Calculated properties

ωB97X-D3(BJ) run on the transition state of the gas-phase oxygen transfer Ru(CH2CHCHCH2)(CO)2 + N2O → RuO(CH2CHCHCH2)(CO)2 + N2, singlet path finished: absolute value of the imaginary frequency = 843 cm⁻¹, sum of Hirshfeld charges on the atoms of the first reactant = 0.07 e
ωB97X-D3(BJ) run on transition state of the gas-phase protolysis WH2Cp2 + PH3 → WH2(PH2)Cp + CpH, singlet path, step 2 of 2 finished: absolute value of the imaginary frequency = 657 cm⁻¹, W···H separation in the additional bonding contact between the reactants = 1.76 Å, W-H Mayer bond order (extra bond between the reactants) = 0.64, sum of Hirshfeld charges on the atoms of the first reactant = 0.21 e
ωB97X-D3(BJ) run on the transition state of the gas-phase abstraction Nb(CH3)3Cl2 + Cl → Nb(CH2)(CH3)2Cl2 + HCl, doublet path finished: absolute value of the imaginary frequency = 1017 cm⁻¹, Nb···Cl separation in the additional bonding contact between the reactants = 3.47 Å, Nb-Cl Mayer bond order (extra bond between the reactants) = 0.16, sum of Hirshfeld charges on the atoms of the first reactant = 0.16 e, summed atomic spin populations Σρ_spin of the reactant 1 fragment = 0.64
B3LYP-D4/C-PCM run on transition state in the aqueous cleavage of the Ga-O bond of [Ga(OH)3-OSi(OH)3]⁻ (a cluster model of a silicate of Ga) by OH⁻, 3 further explicit waters, etchant at 1 mol/L, hydrolysis; at this point: Ga-O breaks (remark: continuum solvation is poor at so high a charge) finished: absolute value of the imaginary frequency = 85 cm⁻¹
ωB97X-D3(BJ) run on transition state for the gas-phase protolysis reaction Co(CH2CHCH2)(CO)3 + HI → CoI(CO)3 + CH3CHCH2, singlet path finished: absolute value of the imaginary frequency = 1029 cm⁻¹, Co···H separation in the additional bonding contact between the reactants = 1.88 Å, Co-H Mayer bond order (extra bond between the reactants) = 0.20, sum of Hirshfeld charges on the atoms of the first reactant = 0.40 e
ωB97X-D3(BJ) run on the transition state of the gas-phase ligand exchange SiHCl3 + Si(CH3)3(N(CH3)2) → SiCl3N(CH3)2 + SiH(CH3)3, singlet path finished: absolute value of the imaginary frequency = 173 cm⁻¹, internuclear distance R(Si–Si) of the extra bond between the two reacting species = 2.84 Å, Si-Si Mayer index, additional bond between the reaction partners = 0.17, sum of Hirshfeld charges on the atoms of the first reactant = -0.15 e
ωB97X-D3(BJ) run on transition state for the gas-phase protolysis reaction Hf(CH3O)3(OH) + H2O → Hf(CH3O)2(OH)2 + CH3OH, singlet path finished: absolute value of the imaginary frequency = 795 cm⁻¹, sum of Hirshfeld charges on the atoms of the first reactant = 0.02 e
B3LYP-D4/C-PCM run on the second transition state in the aqueous cleavage of the Hf-N bond of Hf(OH)3-NH2 (a cluster model of the oxidised surface of a nitride of Hf) by HF2⁻, 3 further explicit waters, etchant at 1 mol/L, a path on which the metal first binds the new group; at this point: Hf-F forms finished: absolute value of the imaginary frequency = 108 cm⁻¹, bond-forming Hf–F distance = 2.811 Å, entering group–reaction centre–leaving group angle = 66 degrees
ωB97X-D3(BJ) run on the transition state of the gas-phase ligand exchange Rh(acac)(cod) + AlI3 → Rh(cod)I + Al(acac)I2, singlet path, step 1 of 2; acac: acetylacetonate, cod: 1,5-cyclooctadiene finished: absolute value of the imaginary frequency = 108 cm⁻¹, C···Al separation in the additional bonding contact between the reactants = 2.27 Å, C-Al Mayer bond order (extra bond between the reactants) = 0.47, sum of Hirshfeld charges on the atoms of the first reactant = 0.29 e
ωB97X-D3(BJ) run on transition state of the gas-phase ligand exchange Pt(acac)2 + SiH(CH3)3 → PtH(acac) + Si(CH3)3(OC(CH3)(CHC(CH3)(O))), singlet path, step 1 of 2; acac: acetylacetonate finished: absolute value of the imaginary frequency = 132 cm⁻¹, Pt···Si separation in the additional bonding contact between the reactants = 3.22 Å, Pt-Si Mayer bond order (extra bond between the reactants) = 0.14, sum of Hirshfeld charges on the atoms of the first reactant = -0.04 e
B3LYP-D4/C-PCM run on the first transition state in the aqueous cleavage of the Sn-O bond of Sn(OH)3-OSn(OH)3 (a cluster model of SnO2) by H2PO4⁻, 3 further explicit waters, etchant at 1 mol/L, a path on which the metal first binds the new group; at this point: Sn-O forms finished: absolute value of the imaginary frequency = 45 cm⁻¹
ωB97X-D3(BJ) run on transition state of the gas-phase protolysis WH2Cp2 + H2O2 → WH(OOH)Cp2 + H2, singlet path finished: absolute value of the imaginary frequency = 868 cm⁻¹, W···H separation in the additional bonding contact between the reactants = 2.43 Å, W-H Mayer bond order (extra bond between the reactants) = 0.14, sum of Hirshfeld charges on the atoms of the first reactant = 0.35 e
B3LYP-D4/C-PCM run on second transition state in the aqueous acid hydrolysis of the In-Sb bond of In(OH)2(H2O)-SbH2 (a cluster model of InSb) by H3O⁺, 3 further explicit waters, etchant at 1 mol/L, hydrolysis; at this point: In-Sb breaks finished: absolute value of the imaginary frequency = 46 cm⁻¹
ωB97X-D3(BJ) run on abstraction transition state of Hf(CH3O)4(g) + O(g) → Hf(CH3O)3(HCHO)(g) + OH(g), triplet path finished: absolute value of the imaginary frequency = 357 cm⁻¹, Hf···O separation in the additional bonding contact between the reactants = 2.48 Å, Hf-O Mayer bond order (extra bond between the reactants) = 0.20, sum of Hirshfeld charges on the atoms of the first reactant = -0.03 e, summed atomic spin populations Σρ_spin of the reactant 1 fragment = 0.35
ωB97X-V run on transition state of the gas-phase reaction MoOCl4 + Si(CH3)(OSiH3)3 → Mo(OSi(OSiH3)3)(CH3)Cl4, singlet path; second reactant: a molecular model of a methyl; surface modeled: a low-k organosilicate finished: absolute value of the imaginary frequency = 312 cm⁻¹, Mo···Si separation in the additional bonding contact between the reactants = 3.03 Å, Mo-Si Mayer bond order (extra bond between the reactants) = 0.18, sum of Hirshfeld charges on the atoms of the first reactant = -0.05 e
ωB97X-D3(BJ) run on transition state of the gas-phase oxidative addition Rh(Me-amd)(CO)2 + PH3 → RhH(Me-amd)(PH2)(CO)2, singlet path; Me-amd: N,N'-dimethylacetamidinate finished: absolute value of the imaginary frequency = 133 cm⁻¹, sum of Hirshfeld charges on the atoms of the first reactant = 0.05 e